When Si on the Al site in α-aluminum oxide (charge +1, no free-carrier scattering, averaged over directions) is calculated with HSE06 (partly with r2SCAN force constants) + T-matrix and Boltzmann transport (remark: the same calculation in r2SCAN missed its lab check on dopants that give free carriers; the defect's scattering is probably a little low), the κph (T = 300 K, n_def = 1 × 10¹⁷ cm⁻³) is 37.3 W m⁻¹ K⁻¹, the phonon heat conductivity for 1 × 10¹⁸ defects per cubic centimetre at room temperature is 37.3 W m⁻¹ K⁻¹, the κL at room temperature with 1 × 10¹⁹ defects/cm³ is 37.2 W m⁻¹ K⁻¹, the phononic thermal conductivity at room temperature with 1 × 10²⁰ defects per cubic centimeter is 36.0 W m⁻¹ K⁻¹ and the phononic thermal conductivity at room temperature with 1 × 10²¹ defects per cubic centimetre is 29.8 W m⁻¹ K⁻¹.
We ran PBEsol (partly with r2SCAN force constants) + T-matrix and Boltzmann transport on Co on the C site in 3C-silicon carbide (charge +1, Co relaxed off the site, like an interstitial beside a vacancy, no free-carrier scattering, 1e20 defects/cm³) (remark: the same calculation in r2SCAN missed its lab check on dopants that give free carriers; the defect's scattering is probably a little low; may not be converged in the phonon mesh; from a small supercell, whose images affect the defect strongly; rough, as a distortion around the defect is nearly unstable) and found that its lattice thermal conductivity κL at room temperature including only the force-constant perturbation of the defect is 153 W m⁻¹ K⁻¹.